First-principles data

We ran PBEsol on the (010) surface of YSc3InN5 (space group Imm2) (6.9 Å film) and found that its specific surface energy is 1.14 J m⁻².
We ran LDA on an atomically thin sheet of MoTe2 (molybdenum ditelluride) (space group No. 11) (number of layers: 2) and found that its D(E) averaged from about 0.2 eV below to about 0.2 eV above E_F is 0.325 states/eV per atom.
When ordered Sc0.5In0.5N (space group No. 12) is calculated with PBE, the formation energy is -0.76 eV per atom.
We ran PBEsol on F3La4N3 (space group No. 10) and found that its lattice constant a is 6.032 Å, its b-axis length is 3.962 Å, its c lattice constant is 7.124 Å, its density is 6.385 g/cc, its mean nearest-neighbor separation is 2.432 Å and its cell angle beta (conventional cell) is 90.26 °.